First-principles data

ordered CsNa0.5Li0.5Te0.5Se0.5 [I2_12_12_1]
functional: PET-OMat-S+D3(BJ) (machine-learned potential)
K_0: 18 GPa

ordered HfTa0.5Nb0.5O4 [Cmm2]
functional: HSE12s
density of states N(E) averaged over approximately E_F ± 0.4 eV: 0.374 states/eV per atom

ScAuSn [P6_3mc], (10-10) surface, 11.8 Å thick film
functional: r2SCAN
E_surf: 1.41 J/m²

Cu2O3 [Fdd2], (1 1 0) surface, 3.7 Å thick film
functional: HSE06
calculated E_gap: 1.32 eV

Zr3Sn [Pm-3m], (111) surface, 12.7 Å film
functional: PET-OMAD-S (machine-learned potential)
E_surf: 1.49 J/m²

FeCo4 [P-3m1]
functional: LDA
density of states N(E) averaged over approximately E_F ± 0.4 eV: 1.340 states/eV per atom
DOS spin polarization near E_F: -23.10 %
highest spin magnetic moment among all atomic sites: 2.175 μ_B

UOs2 [P6_3/mmc], (10-10) surface, 9.3 Å thick film
functional: HSE06
calculated E_gap: 0.00 eV

K4AuBr2Cl [P2/m]
functional: PET-OMAD-S (machine-learned potential)
V/N: 34.4 Å³ per atom